DFT results

According to HSE06, NiPtSi (P4/nmm, No. 129) has a density of states within about 0.2 eV of the Fermi energy of 0.086 states/eV per atom. At the PET-OMat-S (machine-learned potential) level, a neutral B interstitial in Ca2PdZn7 (P-4m2) (30-atom cell, from the pure elements) shows a formation enthalpy of 1.3 eV. According to PBEsol, a Mg_Ca center in Tl2CaO4 (Cmcm, No. 63) (1 in every 6 substituted) has a substitutional energy of 1.7 eV. According to r²SCAN, AgPdSc2 (P4/mmm, No. 123) has an enthalpy of formation of -0.6 eV/atom.